Calculations on MgHgAuAlO4 (P2/m) with DFT (r2SCAN) yield a computed EP at the smallest direct gap of 0.91 eV.
Calculations on Y2TcRuBeB3 (Pc) with DFT (r2SCAN) yield a formation energy from the elements of -0.54 eV per atom.